## As23Co7MnS (space group P1, No. 1)
DFT (r2SCAN) results
remark: the magnetic order is undecided
net moment: 0.03 μB per atom